Calculated properties

## RuH2(PF3) adsorbed on Al-terminated RuAl(100) precovered with 7.4 Al per nm², 1.07 nm² cell
rev-vdW-DF2 results
shortest bond from adsorbate Ru to surface Al: 2.44 Å
shortest bond from adsorbate H to surface Al: 1.85 Å
Ru-P bond length within the adsorbate: 2.21 Å
longest F-P bond length within the adsorbate: 1.60 Å
Ru-H bond length within the adsorbate: 1.71 Å